DFT results

With rev-vdW-DF2, we obtain for an adlayer of atomic Al on Ir(211) (1.09 nm² cell) (remark: not checked against measurements; lies above a mixture of thinner and denser layers in rev-vdW-DF2) a mean formation energy per adsorbate (9.1 per nm², against Al(s)) of -1.77 eV, a mean formation energy per adsorbate (11.9 per nm², against Al(s)) of -1.56 eV and a mean formation energy per adsorbate (12.8 per nm², against Al(s)) of -1.44 eV.
With RPBE//rev-vdW-DF2, we obtain for an adlayer of Cp on Si/Ti-terminated C54-TiSi2(131) (axes a < b < c) (1.11 nm² surface supercell) (remark: not checked against measurements) a mean formation energy per adsorbate (0.9 per nm², against CH4(g) and H2(g)) of 5.40 eV, a mean formation energy per adsorbate (1.8 per nm², against CH4(g) and H2(g)) of 5.56 eV, a mean formation energy per adsorbate (2.7 per nm², against CH4(g) and H2(g)) of 6.13 eV and a mean formation energy per adsorbate (3.6 per nm², against CH4(g) and H2(g)) of 6.52 eV.